Formula & System & Theory & Remark & Zn 1s XPS binding energy shift (initial-state approximation) referenced to the mean of all Zn sites in the defect-free film [eV] & ΔE$_B$(Zn 1s, initial state) with respect to the same site in the defect-free cell [eV] \\
\hline
amorphous In-Zn oxide (In:Zn = 1:3) & Zn atom (bonded to 4 O; 3.86 Å from the defect) at an O vacancy holding one H (charge -1; as H on metal; the missing O was bonded to 1 In and 3 Zn; nearest metals Zn at 1.9 Å, Zn at 2.0 Å, Zn at 2.1 Å, In at 2.2 Å and Zn at 3.1 Å) & r2SCAN meta-GGA & not checked against measurements; a learned potential made the glass; it may ionize in a larger cell; metals trap two of the electrons, and in HSE06 such forms are almost never as stable as charge +1; without the cell's charged background, about 0.2 eV higher per unit of positive charge; with the core hole its sign may differ & -0.01 & 0.10 \\